Calculated properties

formula	space group	case	method	remark	result
SrMg2Ti2O7	Cm	-	GGA-PBEsol	doubtful	mean electron effective mass 1.12 electron masses
SbSc5Se5	-	(100) slab, ≈12-Å-thick layer, indices in the ordered crystal's lattice basis	DFT-LDA	-	density of states within about 0.2 eV of the Fermi level 0.515 states/eV per atom